Task: estimate the vdW-DF3-opt2 result for NbMn2 (P63/mmc).
Answer: site-resolved spin magnetic moment of Nb 0.01 Bohr magnetons and site-resolved spin magnetic moment of Mn 0.59 Bohr magnetons

Q: What does r²SCAN give for A15 Nb3Al (Pm-3n)?
A: The site-resolved spin magnetic moment of Nb is 0.00 Bohr magnetons.

Q: What does RPBE give for GaNb₄S₈ (F4̄3m, No. 216)?
A: The site-resolved spin magnetic moment of Nb is 0.00 Bohr magnetons.

Task: estimate the optB86b-vdW result for C15 NbCo₂ (Fd3̄m, No. 227).
Answer: site-resolved spin magnetic moment of Nb 0.00 Bohr magnetons and site-resolved spin magnetic moment of Co 0.00 Bohr magnetons

Task: estimate the PBE+D3 result for NbFeSb (F4̄3m, No. 216).
Answer: site-resolved spin magnetic moment of Nb 0.00 Bohr magnetons and site-resolved spin magnetic moment of Fe 0.00 Bohr magnetons